Computed values

Task: estimate the BEEF-vdW result for cubic pyrochlore Cd2O7Re2.
Answer: Re spin moment 0.53 μB